{"formula": "gas-phase reaction [AlCl2Br]2 → 2 AlCl2Br", "xc": "ωB97M(2)//PBE0-D3(BJ)", "dissociation enthalpy at 298 K [kJ/mol]": 124.6}
{"formula": "amorphous TiO2 with 4.1 OH per nm²", "case": "reaction C2H3O2* + H2 → AcOH + H* at a full inhibitor layer of acetic acid (bound by AcOH + OH* → C2H3O2* + H2O; 4.1 per nm²), 1.46 nm² cell, gas at 10 Pa", "xc": "transition-state theory on optB88-vdW//r2SCAN+rVV10", "remark": "r2SCAN+rVV10 missed its lab check on layers' densities and losses; a higher saddle may lie on the way; one patch of a glass that a learned potential made; the loss may only thin the layer", "log10 of the net rate per site in s⁻¹, ignoring competing reactions (150 °C)": -21.2, "log10 of the net rate per site in s⁻¹, ignoring competing reactions (250 °C)": -15.7, "log10 of the net rate per site in s⁻¹, ignoring competing reactions (350 °C)": -11.9, "log10 of the net rate per site in s⁻¹, ignoring competing reactions (450 °C)": -9.3}
{"formula": "the aqueous cleavage of the In-O bond of [In(OH)3-OSi(OH)3]⁻ (a cluster model of a silicate of In) by HF", "case": "3 further explicit waters, etchant at 1 mol/L, a path on which the metal first binds the new group", "xc": "ωB97M-V/C-PCM//B3LYP-D4", "remark": "this method missed its lab check; includes the metal's uptake of water; the metal may hold too few waters; forms with a further bridge, which can be much lower, were left out", "Gibbs energy of the reactant complex relative to the separated reactants (25 °C) [kJ/mol]": -33.4, "Gibbs energy of the first transition state relative to the separated reactants (In-F forms, 25 °C) [kJ/mol]": -3.8, "Gibbs energy of the first intermediate relative to the separated reactants (with the bond whole and a new group other than water on the metal, 25 °C) [kJ/mol]": -50.5, "Gibbs energy of the second transition state relative to the separated reactants (2 H transfers, 25 °C) [kJ/mol]": -16.1, "Gibbs energy of the second intermediate relative to the separated reactants (with the bond whole and a new group other than water on the metal, 25 °C) [kJ/mol]": -35.9, "Gibbs energy of the third transition state relative to the separated reactants (In-O breaks, 25 °C) [kJ/mol]": -15.4}
{"formula": "O dangling bond (backed by one Ge) near the interface of GeO2 on Ge(001)", "case": "5.0 Å into the amorphous GeO2 from interface 2, total charge 0, reaction: O-H + H′2 → O-H′ + HH′", "xc": "r2SCAN + transition-state theory with a kT/h prefactor", "remark": "one path at one site in one model; not checked against measurements", "log10 of the zero-point-corrected forward rate per second (at 125 °C)": -22.0, "log10 of the zero-point-corrected forward rate per second (at 400 °C)": -7.5, "log10 of the zero-point-corrected reverse rate per second (at 125 °C)": -22.0, "log10 of the zero-point-corrected reverse rate per second (at 400 °C)": -7.5}
{"formula": "RhCl(PF3)(a) → RhCl(a) + PF3(a), RhAl(110), Al/Rh termination", "xc": "rev-vdW-DF2", "Rh-P distance in the transition state (breaking bond) [Å]": 3.08, "magnitude of the transition state's imaginary frequency (rigid slab) [cm-1]": 15, "net Bader charge on the adsorbate in the transition state [e]": -1.22, "zero-point correction to the forward barrier [eV]": -0.01}
{"formula": "initially bare GaAs(110), after adsorbing 11.8 Cl per nm²", "case": "reaction HCl(g) → Cl(surface) + 1/2 H2(g), 1.35 nm² cell", "xc": "r2SCAN+rVV10", "remark": "this method missed its lab check on metals; a rebuilt layer, which a real surface needn't reach", "mean reaction energy (from zero up to this coverage) [eV]": -0.68}
{"formula": "bimolecular gas-phase exchange AlF3 + BCl3 → AlClF2 + BCl2F", "xc": "PBE0-D3(BJ)//ωB97X-D3(BJ)", "remark": "not checked against measurements", "reaction enthalpy at 298 K [kJ/mol]": -37.2}
{"formula": "SnF4(001)", "case": "ligand transfer F* + Al(CH3)3 → CH3* + AlF(CH3)2, which hands CH3 to a top Sn atom (originally bonded to 6 F), 1.65 nm² cell", "xc": "HSE06-D3(BJ)//r2SCAN+rVV10", "remark": "r2SCAN+rVV10 missed its lab check on barriers; a higher saddle may lie on the way; a lower path may exist; its electronic state is in doubt", "activation barrier (from the adsorbed state) [eV]": 0.27}
{"formula": "ZrO2(-111) (monoclinic, hydroxylated, bridging OH at 4.5 nm⁻²)", "case": "surface O atom (bonded to 2 Zr, and to Hf of the adsorbate; 0.3 Å below the adsorbate-free surface's top heavy atom) beside the adsorbed product of the step O-H* + HfCl4 → O-HfCl3* + HCl, coverage 0.75 per nm²", "xc": "r2SCAN on r2SCAN+rVV10 geometries", "remark": "the product may have lower forms", "Bader charge of O (ground state) [e]": -1.28, "Bader charge of O (with the core hole, counting its charge) [e]": -0.79}
{"formula": "Si3H8 on (131)-oriented C54 TiSi2 with a mixed Si/Ti terminating layer (crystal axes chosen so that a < b < c)", "xc": "detailed balance with unit sticking on optB88-vdW//rev-vdW-DF2", "remark": "the same calculation in rev-vdW-DF2 missed its lab check on binding energies", "log10 of the desorption rate constant in s⁻¹ (200 °C)": -0.5, "log10 of the desorption rate constant in s⁻¹ (300 °C)": 3.1, "log10 of the desorption rate constant in s⁻¹ (400 °C)": 5.5}
{"formula": "β-Si3N4(0001) with 6.0 OH/nm² and 6.0 NH/nm²", "case": "MoO2Cl2 adsorbed on a full inhibitor layer of bis(dimethylamino)dimethylsilane (bound by SiMe2(NMe2)2 + H* → SiC4H12N* + C2H7N; 2.0 per nm²), 1.50 nm² cell, gas at 10 Pa", "xc": "transition-state theory on r2SCAN+rVV10", "remark": "not checked against measurements; the slab has a lower form; with estimated vibrations", "log10 of the equilibrium fractional coverage by the intact molecule, ignoring reactions (400 °C)": -9.5}
{"formula": "NbAs", "sg": "I41md, No. 109", "case": "freestanding 0.59-nm-thick (001)-oriented thin film, 4 atomic layers, unlike faces with the top one Nb-terminated, with 8.3 F atoms/nm² adsorbed in an ordered layer on the top face", "xc": "PBEsol on rescaled r2SCAN geometries", "remark": "not checked against measurements", "adsorption energy per F atom (against ½ F2, negative if bound, without zero-point energy) [eV]": -4.60}
{"formula": "low-density amorphous structure of InGaZnO4 at 5.53 grams per cubic centimetre", "case": "O atom (bonded to 2 Ga and 1 Zn at 1.83 to 2.09 Å), defect-free, quenched sample 3", "xc": "HSE06 on r2SCAN geometries", "remark": "such values missed their lab check; a learned potential made the glass", "quadrupole coupling C_Q of ¹⁷O [MHz]": 4.23}
{"formula": "NiAl", "sg": "Pm-3m, No. 221", "case": "vacancy-mediated indium diffusion, on Al's site, paired with a vacancy of Al, rich limits set by the pure elements or spontaneous vacancies, ignoring other compounds", "xc": "RPBE on r2SCAN geometries", "remark": "the same calculation in r2SCAN missed its lab check; an upper bound; diffusion in real samples may be far faster", "activation energy of diffusion with equilibrium vacancies (Ni-rich) [eV]": 2.35, "activation energy of diffusion with equilibrium vacancies (Al-rich) [eV]": 3.39}
{"formula": "the gas-phase dissociation GeH3(NEtMe) → GeH2(NEtMe) + H", "xc": "r2SCAN-D4//ωB97X-D3(BJ)", "remark": "not checked against measurements", "bond dissociation energy at 0 K [eV]": 3.17}
{"formula": "wurtzite GaN", "sg": "P63mc", "case": "interstitial Ru, net spin 1 μB at charge +1 and 0 μB at charge 0, in a metastable form at charge +1", "xc": "HISS", "remark": "one charge is never the lowest (negative U); the spin is unsure; such values missed their lab check", "vertical emission energy if radiative (electron capture at charge +1) [eV]": 0.69, "vertical photoionization energy (electron release from charge 0) [eV]": 1.81, "vertical emission energy if radiative (hole capture at charge 0) [eV]": 2.25, "vertical photoionization energy (hole release from charge +1) [eV]": 3.37}